Calculated properties

| Compound | Space group | Case | Functional | DOS near E_F (about ±0.4 eV) [states/eV per atom] |
|---|---|---|---|---|
| Nb3In | Pm-3n | Au substituting for In, 25% Au | r²SCAN | 1.188 |
| Hf3Ti2Se10 | P-3m1 | N atom occupying a Se lattice site (site 3 of 5), 1 out of 30 | rVV10 | 0.302 |